Computed values

bare (10-10) face of AlN, Cl atom (bonded to 2 Al of the surface) of reacted Si2Cl6 (split into Cl4Si2 (on Al and N) and 2 × Cl (on Al)), coverage 1.08 per nm² | r2SCAN+rVV10 (remark: other products may be lower) | shortest bond length Cl-Al (to the surface) 2.41 Å | longest bond length Cl-Al (to the surface) 2.45 Å | height above the adsorbate-free surface's top heavy atom 1.9 Å